{"compound": "am-SiO₂ with a surface OH concentration of 4.1 per nm²", "system": "C atom (in a molecule with no bond to the surface; bonded to 2 O and C) of intact adsorbed acetic acid, areal coverage of 0.69 per square nanometer", "method": "r2SCAN ΔSCF on r2SCAN+rVV10 geometries", "remark": "its lab check passed, but had no case like this; one small patch, and a learned potential made the glass; the surface is metastable, as it has a lower form", "C 1s XPS peak position on a binding-energy scale zeroed at the adsorbate-free surface's vacuum level and calibrated with one measured line [eV]": 295.32}
{"compound": "chlorine-passivated Si(100)-2×1 surface with a single Cl on every dimer atom", "system": "C atom (in C3H6O2; bonded to 2 H and 2 C) of reacted EtCOOH (inserted into a surface Si-Si bond), areal coverage of 0.85 per square nanometer", "method": "HSE06 ΔSCF on r2SCAN+rVV10 geometries", "remark": "other products may be lower", "C 1s XPS peak position on a binding-energy scale zeroed at the adsorbate-free surface's vacuum level and calibrated with one measured line [eV]": 290.24}
{"compound": "Ru(0001)-p(2×2)-O (θ = 1/4, hcp sites)", "system": "C atom (in C3H7ClSi; bonded to 3 H and C) of reacted Si(nPr)Cl3 (split into C3H7ClSi (on O and Ru) and 2 × Cl (on Ru)), areal coverage of 0.99 per square nanometer", "method": "r2SCAN ΔSCF on r2SCAN+rVV10 geometries", "remark": "its lab check passed, but had no case like this; other products may be lower; the hole is probably overscreened in this small cell; a charge-transfer final state, so the main line may lie higher", "C 1s binding energy (referenced to the Fermi level, calibrated to one measured line) [eV]": 284.58}
{"compound": "clean monoclinic HfO₂(-111) slab", "system": "C atom (bonded to 3 H and O) of intact adsorbed MeOH, areal coverage of 0.76 per square nanometer", "method": "HSE06 ΔSCF on r2SCAN+rVV10 geometries", "remark": "its lab check passed, but had no case like this", "C 1s XPS peak position on a binding-energy scale zeroed at the adsorbate-free surface's vacuum level and calibrated with one measured line [eV]": 291.87}
{"compound": "clean NiAl(110)", "system": "C atom (bonded to H and 2 C, and to Ni of the surface) of intact adsorbed hexafluoroacetylacetone (enol), areal coverage of 1.08 per square nanometer", "method": "RPBE ΔSCF on r2SCAN+rVV10 geometries", "remark": "its lab check passed, but had no case like this", "C 1s binding energy (referenced to the Fermi level, calibrated to one measured line) [eV]": 284.56}
{"compound": "clean (010)-oriented NiSi surface (Pnma convention, b shorter than a and c)", "system": "C atom (in CO; bonded to O, and to Ni of the surface) of reacted Cr(CO)6 (split into C5CrO5 (on Ni and Si) and CO (on Ni)), areal coverage of 0.89 per square nanometer", "method": "RPBE ΔSCF on r2SCAN+rVV10 geometries", "remark": "its lab check passed, but had no case like this; the thin slab distorts; the surface is metastable, as it has a lower form; other products may be lower", "C 1s binding energy (referenced to the Fermi level, calibrated to one measured line) [eV]": 285.95}
{"compound": "bare C54-phase TiSi₂(001)", "system": "C atom (bonded to H, 2 C and Mg; one of 6 alike) of intact adsorbed MgCp2, areal coverage of 0.64 per square nanometer", "method": "r2SCAN ΔSCF on r2SCAN+rVV10 geometries", "remark": "its lab check passed, but had no case like this; the thin slab distorts; the surface is metastable, as it has a lower form; partly dissociated, with a bond stretched by over 18%; a charge-transfer final state, so the main line may lie higher", "C 1s binding energy (referenced to the Fermi level, calibrated to one measured line) [eV]": 284.75}
{"compound": "clean (110) surface of molybdenum", "system": "C atom (in C2H6Al; bonded to 3 H and Al) of the adsorbed product of the step AlMe3 → AlMe2* + Me*, areal coverage of 0.89 per square nanometer", "method": "r2SCAN ΔSCF on r2SCAN+rVV10 geometries", "remark": "its lab check passed, but had no case like this; the product may have lower forms", "C 1s binding energy (referenced to the Fermi level, calibrated to one measured line) [eV]": 283.31}
{"compound": "bare RuAl(110)", "system": "C atom (bonded to 3 H and N) of intact adsorbed MeNH2, coverage 1.00 per nm²", "method": "PBEsol ΔSCF on r2SCAN+rVV10 geometries", "remark": "its lab check passed, but had no case like this", "C 1s binding energy (referenced to the Fermi level, calibrated to one measured line) [eV]": 285.91}
{"compound": "hydroxylated alpha-phase Al₂O₃ (0001) with 15.3 × 10¹⁴ bridging OH groups per cm²", "system": "C atom (bonded to 3 F and C) of intact adsorbed CF3COOH, areal coverage of 0.73 per square nanometer", "method": "r2SCAN ΔSCF on r2SCAN+rVV10 geometries", "remark": "its lab check passed, but had no case like this; partly dissociated, with a bond stretched by over 18%", "C 1s XPS peak position on a binding-energy scale zeroed at the adsorbate-free surface's vacuum level and calibrated with one measured line [eV]": 296.88}
{"compound": "clean (111) surface of iridium", "system": "C atom (bonded to H, O and 2 C) of intact adsorbed iPrOH, areal coverage of 0.98 per square nanometer", "method": "r2SCAN ΔSCF on r2SCAN+rVV10 geometries", "C 1s binding energy (referenced to the Fermi level, calibrated to one measured line) [eV]": 285.99}
{"compound": "amorphous InGaZnO4 with 6.9 OH per nm²", "system": "C atom (in C5H8InO3; bonded to O and 2 C; one of 2 alike) of the adsorbed product of the step O-In(acac)2* + H2O → O-In(OH)(acac)* + Hacac (earlier: In(acac)3 binds at O-H and loses acac as Hacac), coverage 0.86 per nm²", "method": "r2SCAN ΔSCF on r2SCAN+rVV10 geometries", "remark": "its lab check passed, but had no case like this; one small patch, and a learned potential made the glass; the surface is metastable, as it has a lower form; the product may have lower forms", "C 1s XPS peak position on a binding-energy scale zeroed at the adsorbate-free surface's vacuum level and calibrated with one measured line [eV]": 291.74}
{"compound": "clean (110) surface of tungsten", "system": "C atom (in C8H23N4Zr; bonded to 3 H and N; one of 7 alike) of reacted Zr(NMe2)4 (split into C8H23N4Zr (on W) and H (on W)), areal coverage of 0.88 per square nanometer", "method": "RPBE ΔSCF on r2SCAN+rVV10 geometries", "remark": "its lab check passed, but had no case like this; other products may be lower", "C 1s binding energy (referenced to the Fermi level, calibrated to one measured line) [eV]": 285.43}
{"compound": "clean (111) surface of rhodium", "system": "C atom (in C4O4W; bonded to O and W, and to 3 Rh of the surface) of reacted W(CO)6 (split into C4O4W (on Rh) and 2 × CO (on Rh)), areal coverage of 1.01 per square nanometer", "method": "r2SCAN ΔSCF on r2SCAN+rVV10 geometries", "remark": "its lab check passed, but had no case like this; other products may be lower", "C 1s binding energy (referenced to the Fermi level, calibrated to one measured line) [eV]": 285.32}
{"compound": "gaseous bis(cyclopentadienyl)dimethylhafnium (HfCp2Me2)", "system": "C atom (bonded to H, 2 C and Hf; one of 10 alike), molecule in isolation", "method": "r2SCAN ΔSCF on r2SCAN+rVV10 geometries", "remark": "its lab check passed, but lacked some of these elements", "EB(C 1s) (E_vac = 0, calibrated to one experimental line) [eV]": 290.16, "C 1s binding energy shift relative to C bonded to 4 H in gas-phase CH₄ [eV]": -0.68, "C 1s BE shift, initial-state part (reference: C bonded to 4 H in gas-phase CH₄) [eV]": 0.92, "C 1s core-level shift minus its initial-state part, relative to C bonded to 4 H in gas-phase CH₄ [eV]": -1.60}